{"formula": "SiO2 (amorphous, dried, strained exposed Si, 1.4 free OH/nm²)", "case": "reaction HfCl4 → HfCl3* + Cl* at a full inhibitor layer of butanethiol (bound by BuSH → C4H9S* + H*; 0.7 per nm²), 1.45 nm² cell, gas at 10 Pa", "xc": "transition-state theory on ωB97M-V//r2SCAN+rVV10", "remark": "not checked against measurements; from a constrained structure, not a true saddle; one patch of a glass that a learned potential made; the slab has a lower form; with estimated vibrations", "decadic logarithm of the rate coefficient in s⁻¹ for reaction out of the adsorbed state at 250 °C": 10.7}